{"compound": "hafnium triselenide", "space_group": "P21/m, monoclinic", "system": "Rh dopant on a Hf site (Rh_Hf), 1/8 substitution", "method": "rVV10", "substitution energy [eV]": 4.13}